r2SCAN+rVV10 predicts that Hg₂PoTe [P2/m, #10] has a net magnetic moment of 0.00 μB per atom.
revTPSS gives Sc₂WC₂N [P3̄m1, #164] a net magnetic moment of 0.00 μB per atom.
HSEsol predicts that Al₃BS₆ [P6₃, #173] has a net magnetic moment of 0.00 μB per atom.
r²SCAN gives K₄CdGa₁₂Sb₆P₄ [I4̄3m, #217] a net magnetic moment of 0.00 μB per atom.
PBEsol gives Zr₃B₄Se [P6̄m2, #187] a net magnetic moment of 0.00 μB per atom.
r2SCAN+rVV10 gives In₃GaBi₄ [P4̄3m, #215] a net magnetic moment of 0.00 μB per atom.
r2SCAN+rVV10 predicts that Cs6PdTa4Cl4F24 [P-1] has a net magnetic moment of 0.00 μB per atom.
r²SCAN gives ThCoGe [Pnma, #62] a net magnetic moment of 0.32 μB per atom.
r²SCAN predicts that Sr5Ge2N6 [C2/m] has a net magnetic moment of 0.00 μB per atom.
r²SCAN predicts that KBa11Ru4H24O3F [P4/m] has a net magnetic moment of 0.00 μB per atom.
r2SCAN+D4 predicts that BiSbS3 [C2/m] has a net magnetic moment of 0.00 μB per atom.
r²SCAN predicts that Hf4CN3 [Cmmm] has a net magnetic moment of 0.00 μB per atom.